DFT (r2SCAN) predicts that Ti$_5$Sn (Cmmm, No. 65) has a cell volume per atom of 17.8 Å^3/atom. mBEEF gives zinc blende magnesium selenide (F-43m, No. 216) ([001]–[110] shear strain: +1.12%) a CBM effective mass of 0.24 m0. HSE06+D3 predicts that C$_8$H$_{26}$Al$_2$N$_4$ (P-1, No. 2) has a longest C–X distance (X = first-shell neighbor) of 1.102 angstrom. rev-vdW-DF2 predicts that AgBr2Cl2Tl (Cm) has a cell volume per atom of 27.3 Å^3/atom. hybrid DFT (HSE06) predicts that Ti2FePdBi2 (I-42d) (at 2.5 GPa) has a cell volume per atom of 18.7 Å^3/atom. DFT (LDA) predicts that C$_5$FeO$_5$ (C2/c, No. 15) (pressure: 6 GPa) (remark: doubtful) has a hole effective mass (harmonic mean over directions) of 3.261 m0. SevenNet-0 (machine-learned potential) gives FeCo$_3$Ni$_2$ (Cmmm, No. 65) (remark: without LO-TO splitting) an ω$_{max}$(Γ) of 254 cm-1. DFT (r2SCAN) predicts that Ca$_2$MnBiO$_6$ (C2/m, No. 12) (-1.6% uniaxial strain parallel to [010]) has a cell volume per atom of 12.4 Å^3/atom.